DFT results

Formula	Space group	Case	Theory	Result
AuHf2	I4/mmm, tetragonal	-	WC	calculated bandgap energy 0.0 eV
InSc2YN4	R-3m, rhombohedral	-3.6% [0001] uniaxial strain	PBEsol	avg. transverse strain εT 0.829 %